Computed values

compound	case	theory	remark	log₁₀ of the equilibrium fractional surface coverage of the undissociated molecule at 250 °C, reactions excluded
a-SiO$_2$ with a surface OH coverage of 4.1 per nm²	HfI4 adsorbed on a full inhibitor layer of trimethoxy(propyl)silane (bound by Si(nPr)(OMe)3 + H* → SiC5H13O2* + CH4O; 2.8 per nm²), less one molecule per cell,, 1.45 nm² cell, gas at 10 Pa	transition-state theory on rev-vdW-DF2//r2SCAN+rVV10	not checked against measurements; one patch of a glass that a learned potential made; the slab has a lower form; with estimated vibrations	-3.1